crystal	space group	functional	result
ordered PbZr$_{0.75}$Ti$_{0.25}$O$_{3}$	Pm, no. 6	r2SCANh, of the electrons alone, at long wavelengths	optical anisotropy Δn 0.066; real part of the refractive index 2.307
ordered MgGe$_{0.5}$Si$_{0.5}$N$_{2}$	Pmn2$_{1}$, no. 31	an optimally tuned hybrid (PBE-based)	tuned fraction of short-range exact exchange 27.1 %; spread of the Wannier function used for tuning 1.54 Å²
Gd$_{3}$Y$_{13}$O$_{24}$	P1, no. 1	DFT-r2SCAN	shear modulus 65 GPa; Young's modulus 169 GPa
HfSnO$_{4}$	Cmmm, no. 65	HSE06+D3	net magnetic moment μ 0.00 μB/atom
Y$_{2}$ZrO$_{5}$	Cmc2$_{1}$, no. 36	DFT-HSE06	BTE-calculated a-axis lattice thermal conductivity κ$_{L}$ at room temperature at the HSE06 level 10.62 W/mK; bb component of the lattice thermal conductivity tensor at room temperature (BTE with HSE06 force constants) 7.71 W/mK; phonon thermal conductivity along c at room temperature from Boltzmann transport calculations with the HSE06 hybrid functional 10.52 W/mK; thermal-conductivity-weighted median phonon mean free path at room temperature from HSE06 BTE calculations 56.9 nm; average lattice thermal conductivity without isotope scattering at room temperature from the Boltzmann transport equation using HSE06 9.64 W/mK; Γ$_{4ph}$/Γ$_{total}$ of heat-carrying modes (300 K, BTE, HSE06) 8.6 %
SrLaInO$_{4}$	Pca2$_{1}$, no. 29	DFT-r2SCAN	r2SCAN-BTE κ$_{l}$ ∥ a at room temperature 3.53 W/mK; component of the lattice thermal conductivity tensor along b at room temperature (DFT-r2SCAN, BTE) 2.70 W/mK; c-axis κ$_{lat}$ at room temperature from first-principles Boltzmann transport (r²SCAN) 3.31 W/mK; cutoff MFP giving half of the total lattice thermal conductivity at room temperature by the BTE with the r2SCAN meta-GGA 45.3 nm; isotopically pure average lattice thermal conductivity at room temperature (r2SCAN, BTE) 3.19 W/mK; 4ph scattering rate Γ$_{4ph}$ normalised by the total rate for heat-carrying modes at room temperature (BTE with r2SCAN force constants) 4.7 %
PuIr$_{3}$B$_{2}$	P6/mmm, no. 191	time-dependent r2SCAN	main peak position of the TDDFT energy-loss function 32.0 eV
CaGa	Cmcm	r2SCAN, with independent particles	k$_{film}$(365 nm) 2.30; 365 nm refractive index (RI) of the film 1.32